Q: What does r2SCAN give for a chlorine dopant on a silicon site (Cl_{Si}) in Pt2Si (space group I4/mmm, No. 139) (remark: not checked against measurements)?
A: The formation energy above that of the most favorable Cl site, at the Pt-rich extreme where the formation energy of a native defect falls to zero is 0.00 eV, the formation energy above that of the most favorable Cl site, at the Si-rich extreme where the formation energy of a native defect falls to zero is 3.57 eV and the relative formation energy of Cl (most stable site = 0) at chemical potentials midway between the two limits is 1.29 eV.

Task: estimate the PBEsol result for off-center Cl on the V site in Si2V (space group P6222, No. 180) (remark: not checked against measurements).
Answer: formation energy above that of the most favorable Cl site, at the V-rich extreme where the formation energy of a native defect falls to zero 4.20 eV, formation energy above that of the most favorable Cl site, at the Si-rich extreme where the formation energy of a native defect falls to zero 0.00 eV and relative formation energy of Cl (most stable site = 0) at chemical potentials midway between the two limits 1.55 eV

Q: What does PBEsol give for off-center Cl on the Al site in Al3Pt2 (space group P-3m1, No. 164) (1a sublattice of Al) (remark: not checked against measurements)?
A: The formation energy above that of the most favorable Cl site, at the Pt-rich extreme where the formation energy of a native defect falls to zero is 0.30 eV, the formation energy above that of the most favorable Cl site, at the Al-rich extreme where the formation energy of a native defect falls to zero is 3.79 eV and the relative formation energy of Cl (most stable site = 0) at chemical potentials midway between the two limits is 1.91 eV.

Task: estimate the PBEsol result for a chlorine interstitial (Cl_{i}) in Al2Ca (space group Fd-3m, No. 227) (remark: not checked against measurements).
Answer: formation energy above that of the most favorable Cl site, at the Al-rich extreme where the formation energy of a native defect falls to zero 1.08 eV, formation energy above that of the most favorable Cl site, at the Ca-rich extreme where the formation energy of a native defect falls to zero 1.53 eV and relative formation energy of Cl (most stable site = 0) at chemical potentials midway between the two limits 1.02 eV

Task: estimate the RPBE result for off-center Cl on the Os site in Al3Os2 (space group I4/mmm, No. 139) (remark: not checked against measurements).
Answer: formation energy above that of the most favorable Cl site, at the Os-rich extreme where the formation energy of a native defect falls to zero 1.50 eV, formation energy above that of the most favorable Cl site, at the Al-rich extreme where the formation energy of a native defect falls to zero 0.00 eV and relative formation energy of Cl (most stable site = 0) at chemical potentials midway between the two limits 0.21 eV

Task: estimate the PBEsol result for off-center Cl on the Au site in AlAu (space group P21/m, No. 11) (the 2e Au site whose nearest neighbor is Al at 2.59 Å, cell with β = 92°) (remark: not checked against measurements).
Answer: formation energy above that of the most favorable Cl site, at the Au-rich extreme where the formation energy of a native defect falls to zero 0.25 eV, formation energy above that of the most favorable Cl site, at the Al-rich extreme where the formation energy of a native defect falls to zero 0.25 eV and relative formation energy of Cl (most stable site = 0) at chemical potentials midway between the two limits 0.25 eV

Q: What does PBEsol give for a chlorine interstitial (Cl_{i}) in Al2Au (space group Fm-3m, No. 225) (remark: not checked against measurements; a host atom left its site as it relaxed)?
A: The formation energy above that of the most favorable Cl site, at the Au-rich extreme where the formation energy of a native defect falls to zero is 1.18 eV, the formation energy above that of the most favorable Cl site, at the Al-rich extreme where the formation energy of a native defect falls to zero is 1.55 eV and the relative formation energy of Cl (most stable site = 0) at chemical potentials midway between the two limits is 0.75 eV.

Task: estimate the r2SCAN result for interstitial Cl in PdSi (space group Pnma) (remark: not checked against measurements; a host atom left its site as it relaxed).
Answer: formation energy above that of the most favorable Cl site, at the Pd-rich extreme where the formation energy of a native defect falls to zero 2.68 eV, formation energy above that of the most favorable Cl site, at the Si-rich extreme where the formation energy of a native defect falls to zero 1.36 eV and relative formation energy of Cl (most stable site = 0) at chemical potentials midway between the two limits 1.92 eV

Q: What does r2SCAN give for a substitutional chlorine atom (Cl_{Au}) in Au (space group Fm-3m, No. 225) (remark: not checked against measurements)?
A: The relative formation energy of Cl (most stable site = 0) is 0.00 eV.

Q: What does RPBE give for interstitial Cl in HfSi (space group Pnma) (remark: not checked against measurements)?
A: The formation energy above that of the most favorable Cl site, at the Hf-rich extreme where the formation energy of a native defect falls to zero is 4.75 eV, the formation energy above that of the most favorable Cl site, at the Si-rich extreme where the formation energy of a native defect falls to zero is 2.82 eV and the relative formation energy of Cl (most stable site = 0) at chemical potentials midway between the two limits is 3.05 eV.

Q: What does r2SCAN give for chlorine at the aluminum position in Al-Nb compound Al3Nb (space group I4/mmm) (Al sublattice 4d, Strukturbericht D0_22) (remark: not checked against measurements)?
A: The formation energy above that of the most favorable Cl site, at the Al-rich extreme where the formation energy of a native defect falls to zero is 3.17 eV, the formation energy above that of the most favorable Cl site, at the Nb-rich extreme where the formation energy of a native defect falls to zero is 0.13 eV and the relative formation energy of Cl (most stable site = 0) at chemical potentials midway between the two limits is 0.98 eV.

Task: estimate the r2SCAN result for a chlorine dopant on a silicon site (Cl_{Si}) in Si2Ti (space group Cmcm, No. 63) (4c Si position, closest atom Si at 2.51 Å) (remark: not checked against measurements).
Answer: formation energy above that of the most favorable Cl site, at the Ti-rich extreme where the formation energy of a native defect falls to zero 0.05 eV, formation energy above that of the most favorable Cl site, at the Si-rich extreme where the formation energy of a native defect falls to zero 0.05 eV and relative formation energy of Cl (most stable site = 0) at chemical potentials midway between the two limits 0.05 eV